{"compound": "amorphous HfO2 with 6.7 OH per nm², carrying the product of O-H* + Mo(NMe2)4 → O-Mo(NMe2)3* + HNMe2", "system": "reaction Mo(NMe2)3* + H2 → MoH(NMe2)2* + HNMe2, 1.19 nm² cell, gas at 10 Pa", "method": "transition-state theory on rev-vdW-DF2//r2SCAN+rVV10", "remark": "not checked against measurements; one patch of a glass that a learned potential made; the precursor's own reaction is doubtful", "activation energy of the reaction from the adsorbed state, from the local Arrhenius slope at 250 °C [eV]": 0.72, "lg(k/s⁻¹) for the reaction starting from the adsorbed state, 250 °C": 4.3, "log10 of the back-reaction rate constant in s⁻¹ at 250 °C": 7.7, "E_a for desorption of the gaseous product (Arrhenius, 250 °C) [eV]": 0.48, "log10 of the rate coefficient for desorption of the gaseous product in s⁻¹ at 250 °C": 12.5, "log10 of the reaction probability per impingement at T = 250 °C": -9.2}